First-principles data

1. m-HfO2, Tc dopant on a Hf site, ground-state structure at each charge state q: HSE06 (remark: not checked against measurements) charge-state +1 relaxation volume, Fermi level pinned to the valence band edge -6.0 Å^3, relaxation volume ΔV$_{rel}$ of the +1 charge state, Fermi energy at the conduction band edge -5.9 Å^3
2. 4H-SiC (P6$_{3}$mc, No. 186), sulfur dopant on a carbon site (S$_{C}$), lowest formation energy configuration for each q: r²SCAN (remark: not checked against measurements) Ω$_{rel}$ at q = 0 11.2 Å^3, slope of the defect formation energy versus biaxial strain in the (001) plane (tensile positive) for charge state 0 -315 meV/%, strain sensitivity of the defect formation energy under [100] uniaxial tensile stress, signed minimum over orientations (q = 0) -140 meV/%, strain sensitivity of the defect formation energy under [100] uniaxial tensile stress, signed maximum over orientations (q = 0) -98 meV/%